Simulation summary

orthorhombic Al₂In₂PAs₃ [Cmmm], at 8 GPa; r2SCAN; lattice constant a 7.560 Å; lattice constant b 10.57 Å; lattice constant c 3.747 Å; density 5.983 g/cm³; mean distance to the nearest neighbour 2.627 Å; shortest distance from In to its first shell of neighbours 2.605 Å